Si: silicon with 1 Au, 2 C and 2 H added, and 2 Si removed, structure 4f9863 / r²SCAN / energy change from the start: -4.16 eV